Simulation summary

Crystal  Symmetry  Case  Theory  Remark  Result  experiment
RuCoNiAl3  P4mm  -  MACE-MPA-0 (machine-learned potential)  -  heat of formation -0.65 eV atom⁻¹  -
SnSi4  Cm  (010) biaxial strain, ε = -1%  MACE-MPA-0 (machine-learned potential)  -  strain energy per atom 2.161 meV/atom; mean in-plane stress (negative in compression) -1.489 GPa  -
SnGeO4  P-421m  -  rigid-ion Morse (force field)  -  mean atomic volume 10.6 Å^3/atom  -
InScO3  P63/mmc  -  PBEsol  doubtful  hole conductivity effective mass (directional harmonic mean) 0.667 m0  -
Au3Pd2Cu2Al2  P3m1  -  PBE  doubtful: it includes the strain energy of another functional's geometry  heat of formation -0.36 eV atom⁻¹  -
zinc-blende LiCl  -  -  PET-OMAD-S (machine-learned potential)  doubtful: it includes the strain energy of another functional's geometry  heat of formation -1.85 eV atom⁻¹  LiCl (Fm-3m): formation enthalpy = -408.6 kJ/mol, or -2.117 eV/atom (298 K)
Y2Al5BN8  P3m1  pressure: 9 GPa  PBE  -  a-axis lattice constant 3.173 Å; unit-cell parameter c 20.60 Å; D_calc 4.029 g/cm³; ⟨d_NN⟩ 1.856 Å  -
RuPt  P-6m2  pressure: 2 GPa  PBEsol  -  mean atomic volume 14.1 Å^3/atom  -
Mg3PAs  Cmme  -  PET-OMAD-S+D3(BJ) (machine-learned potential)  -  mean atomic volume 21.5 Å^3/atom  -
Mo4S7Se  P3m1  -  MACE-MPA-0+D3(BJ) (machine-learned potential)  -  min. optical phonon freq. at Γ (imag. as negative) 15.33 1/cm  -
MgO  -  (111) biaxial strain, ε = +2.4%  rigid-ion Morse (force field)  -  strain energy per atom 11.09 meV/atom; mean in-plane stress (negative in compression) 7.469 GPa  -
hcp Ni  -  FM state  PBE  -  magnetic moment 0.64 μ_B/atom  Ni (fcc, Fm-3m): saturation moment per atom = 0.604 μB (0 K)
Cs2LiLuCl6  R-3m  uniaxial [11-20] strain of +2.4%  rSCAN  -  hole conductivity effective mass (directional harmonic mean) 1.670 m0  -
TiW2NbCo8  P3m1  -  r2SCAN  doubtful: it includes the strain energy of another functional's geometry  heat of formation 0.01 eV atom⁻¹  -
SnSi3CGe3  Cm  -  PET-MAD-S 1.6 (machine-learned potential)  -  heat of formation 0.15 eV atom⁻¹  -
cubic ReO3  Pm-3m  +1% uniaxial strain along [001]  LDA  -  Fermi-surface average of v_F 9.039 10⁵ m/s; strain energy per atom 2.520 meV/atom; uniaxial normal stress (compression negative) 6.527 GPa  -